Calculated properties

| compound | symmetry | system | functional | remark | result |
|---|---|---|---|---|---|
| dinickel silicide (Ni2Si) | Pnma, orthorhombic | Ag substitutional on Ni, lowest-energy inequivalent site | optB86b-vdW on r²SCAN geometries | not checked against measurements | defect formation energy of dissolved Ag, chemical potentials fixed by bulk Ag and bulk Ni 1.89 eV |
| amorphous gallium-zinc oxide (1:2 Ga:Zn) | - | Zn atom (neighbours O at 1.94, 1.96, 2.05 and 2.14 Å; nearest metal Ga at 2.89 Å; 5.11 Å from the defect) at an O vacancy with one H 2.9 Å away (charge 0; as H on metal; the missing O was bonded to 1 Ga and 3 Zn; the metals nearest to the vacant site are Zn at 1.7 Å, Zn at 1.9 Å, Ga at 3.4 Å, Zn at 3.4 Å and Ga at 3.6 Å) | DFT-r2SCAN | a learned potential made the glass; this form is never the stable one in HSE06 | local s spin magnetization inside the PAW sphere 0.002 electrons; p component of the local spin magnetization in the PAW sphere 0.001 electrons; local d spin magnetization in the PAW sphere 0.000 electrons |
| CH3OH on (211)-oriented iridium with a preadsorbed MeCp density of 1.6 × 10¹⁴ cm⁻² | - | periodic surface cell of 1.82 square nanometres | RPBE//rev-vdW-DF2 | the same calculation in rev-vdW-DF2 missed its lab check on clean surfaces; the clean surface's cell may differ in width | adsorption energy relative to that on the clean surface (positive = destabilized) 0.20 eV |
| clean InN(0001)-2×2 with In adatoms | - | reaction N2H4(g) → N2H3* + H* (dissociative adsorption; N2H3 goes to the In rest atom and H to the In adatom) at an adatom and the nearest rest atom (bare In and bare In), 1.30 nm² cell | r²SCAN+rVV10 | its electronic state is in doubt | ZPE(TS) − ZPE(separated reactants) -0.15 eV; ΔZPE of reaction (separated reactants → product) -0.11 eV |
| Al3Ir | P63/mmc, hexagonal | freestanding (11-20) thin film (t = 0.64 nm), thickness of 3 atomic planes | DFT-r2SCAN | this method missed its lab check on elements' work functions | work function 4.68 eV |
| (110)-oriented germanium in which every top surface atom carries one H atom | - | etch step (*Ge)(*GeH)2Ge• + CF3I(g) → (*Ge)(*GeH)2GeI + CF3(g) (the dangling bond taking I from CF3I), lateral cell size: 1.36 nm² | HSE06-D3(BJ)//r²SCAN+rVV10 | not checked against measurements | energy change on adsorption of the intact reactant (negative if bound) -0.32 eV; energy of reaction for infinitely separated reactants and products -0.57 eV; final-state energy relative to the separated reactants (products still adsorbed) -0.69 eV; E_des of the gaseous product 0.13 eV |
| CH3 adsorbed on Ru(10-15) precovered with 1.8 PhEt per nm² | - | 1.69 nm² cell, PhEt: ethylbenzene | rev-vdW-DF2 | - | nearest surface Ru distance from adsorbate C 2.27 angstrom; maximum C-H bond length within the adsorbate 1.13 angstrom |
| titanium monosilicide (TiSi) | Pnma, orthorhombic | Ge substitutional on Ti | PBEsol on r²SCAN geometries | not checked against measurements | defect formation energy of dissolved Ge, chemical potentials fixed by bulk Ge and bulk Ti 4.03 eV |
| In3AlAs4 | P-43m, cubic | Fe interstitial defect, alloy with an ordered atomic arrangement | r²SCAN+rVV10 with HSE06 band edges | a lower state may be missing; spin-orbit coupling matters here, and is left out; less sure for a partly filled d or f shell | (+1/+2) defect level above the top of the valence band 0.56 eV; (+1/+2) defect level below the bottom of the conduction band 0.48 eV |
| an O vacancy with added H near the interface of amorphous HfO2 on amorphous In2O3 | - | 2.0 Å into the amorphous HfO2 from interface 1 | DFT-HSE06 | one site in one model; includes a wider rearrangement of the stack; a lower structure may be missing; the passivant doesn't stay bonded at the defect; not checked against measurements | binding energy with respect to atomic H (positive = exothermic binding) at E_F = E_C of amorphous In2O3 3.44 eV |
| (2×1) Si(100) with Cl on every dimer atom, one each | - | etch step (*O)2(*SiCl)SiCl + Cl(g) → (*O)(*SiCl)SiCl2 + *O• (Cl• breaking the Si-O back bond, from the Si side; O inserted in two of its back bonds), in-plane supercell area: 1.18 nm2 | RPBE//r²SCAN+rVV10 | not checked against measurements; without the halogen atom's spin-orbit coupling | energy of adsorption before the reaction step (negative if bound) -0.09 eV |
| aluminum nitride (AlN) | - | pair made of a S substitutional on N and a vacant N site, charge -1, spin 1/2, about C1 symmetry, nucleus: Al with 2 N at 1.97 to 2.00 Å, 1 S at 2.33 Å and 1 Al at 2.45 Å, 2.81 Å from the atom with the most spin | PBEsol on HSE06 geometries | the isotropic part lacks core polarization | isotropic hyperfine parameter a for ²⁷Al 0.51 MHz; axial part b of the aluminum-27 hyperfine interaction (A∥ = A_iso + 2b) 11.2 MHz |